DFT results

crystal; case; theory; remark; result
freestanding Hf0.5Zr0.5O2 membrane with (001) faces and 6 cation layers, derived from the polar oIII polymorph (Pca2_1); polar axis c, Hf and Zr in alternate planes, 1×2 cell, with 2 × (OH⁻ added on the positive face and H⁺ added on the negative face), doped with 1 Y for Hf and 1 interstitial H per 53 Å² cell, dopants in the outermost cation layer at the polarization's negative face; LDA on r2SCAN+rVV10 geometries; not checked against measurements; solution energy (taking up bixbyite Y2O3 and H2O and giving off monoclinic HfO2) -1.909 eV per Y
freestanding ZrO2 membrane with (001) faces and 6 cation layers, derived from the polar oIII polymorph (Pca2_1); polar axis c, 1×2 cell, with 2 × (OH⁻ added on the positive face and H⁺ added on the negative face), doped with 2 Y for Zr and 1 O vacancy per 53 Å² cell, dopants in the middle layers; PBEsol on r2SCAN+rVV10 geometries; "not checked against measurements; the doped film is only metastable; includes a rearrangement of a face"; solution energy (taking up bixbyite Y2O3 and giving off monoclinic ZrO2) -0.130 eV per Y